Computed values

HSE06 + spin-orbit coupling predicts that conduction-band electrons in K3(B12H12)I in R-3m has a thermoelectric power at 600 K and a carrier density of 1e+18 cm⁻³ of -475 μV/K, a thermoelectric power at 600 K and a carrier density of 1e+19 cm⁻³ of -281 μV/K and a thermoelectric power at 600 K and a carrier density of 1e+20 cm⁻³ of -112 μV/K.

HSE06 + spin-orbit coupling predicts that conduction-band electrons in Sr4Mg3F14 in P-62m has a thermoelectric power at 600 K and a carrier density of 1e+18 cm⁻³ of -502 μV/K, a thermoelectric power at 600 K and a carrier density of 1e+19 cm⁻³ of -306 μV/K and a thermoelectric power at 600 K and a carrier density of 1e+20 cm⁻³ of -129 μV/K.

HSE06 + spin-orbit coupling predicts that conduction-band electrons in YPd2Sb in Fm-3m has a thermoelectric power at 600 K and a carrier density of 1e+18 cm⁻³ of -13 μV/K, a thermoelectric power at 600 K and a carrier density of 1e+19 cm⁻³ of -13 μV/K, a thermoelectric power at 600 K and a carrier density of 1e+20 cm⁻³ of -13 μV/K and a thermoelectric power at 600 K and a carrier density of 1e+21 cm⁻³ of -14 μV/K.

r2SCAN + spin-orbit coupling predicts that conduction-band electrons in half-Heusler LaPdBi (remark: The undoped crystal's own electrons and holes change the coefficient by 10 μV/K or more up to 10¹⁹ per cm³ at 300 K, up to 10²⁰ at 600 K and up to 10²⁰ at 900 K, and the second set's often at heavier doping and lower temperature too. Those values, of which some even have their sign reversed, hang on the gap, and on giving electrons and holes the same relaxation time. HSE06 gives these bands a gap of 0.24 eV) has a thermoelectric power at 600 K and a carrier density of 1e+18 cm⁻³ of 7 μV/K, a thermoelectric power at 600 K and a carrier density of 1e+19 cm⁻³ of -83 μV/K, a thermoelectric power at 600 K and a carrier density of 1e+20 cm⁻³ of -263 μV/K and a thermoelectric power at 600 K and a carrier density of 1e+21 cm⁻³ of -102 μV/K.